1. tetragonal LaY$_4$Ag in No. 123, substitutional cadmium on the silver site (Cd$_\text{Ag}$), substitution level 1/4: r²SCAN+rVV10 average DOS within approximately ±0.4 eV of the Fermi level 1.378 states/eV per atom
2. tetragonal MoIr$_2$Co in No. 139, neutral hydrogen at an interstitial site (H$_\text{i}$), periodic cell with 32 atoms: DFT-LDA average DOS within approximately ±0.4 eV of the Fermi level 1.008 states/eV per atom, DOS spin polarization near E$_F$ -10.65 %, total magnetic moment per cell 6.886 μ_B, highest spin magnetic moment among all atomic sites 0.775 μ_B